Calculated properties

Crystal, System, Method, Remark, Result
vacuum-separated HfO2 (011) slab containing 8 cation layers and constructed from the monoclinic structure (space group P21/c), with 2 H2O taken up on each face per 37 Å² cell, r2SCAN+rVV10, not checked against measurements, "effective coordination number (ECN) in cation layer 1 from the surface, top and bottom averaged 6.1; effective coordination number (ECN) in cation layer 2 from the surface, top and bottom averaged 6.7; effective coordination number (ECN) in cation layer 3 from the surface, top and bottom averaged 6.7; effective coordination number (ECN) in cation layer 4 from the surface, top and bottom averaged 6.7"
"freestanding ZrO2 membrane with (110) faces and 8 cation layers, derived from the tetragonal P42/nmc polymorph", "indexed on a 3.6 × 3.6 × 5.2 Å cell, with 2 H2O taken up on each face per 26 Å² cell", r2SCAN+rVV10, not checked against measurements, "effective coordination number (ECN) in cation layer 1 from the surface, top and bottom averaged 7.6; effective coordination number (ECN) in cation layer 2 from the surface, top and bottom averaged 6.2; effective coordination number (ECN) in cation layer 3 from the surface, top and bottom averaged 6.8; effective coordination number (ECN) in cation layer 4 from the surface, top and bottom averaged 6.7"
"freestanding (101)-oriented Hf0.5Zr0.5O2 thin film 12 cation layers thick, cut from the ferroelectric orthorhombic Pca2_1 phase", "polar axis c, Hf and Zr in alternate planes, bare", r2SCAN+rVV10, not checked against measurements; it may have no barrier to the lower form; only metastable, effective coordination number (ECoN) of cation layer 1 from the positive polar face 5.2; effective coordination number (ECoN) of cation layer 2 from the positive polar face 6.6; effective coordination number (ECoN) of cation layer 3 from the positive polar face 6.7; effective coordination number (ECoN) of cation layer 4 from the positive polar face 6.6; effective coordination number (ECoN) of cation layer 5 from the positive polar face 6.6; effective coordination number (ECoN) of cation layer 6 from the positive polar face 6.5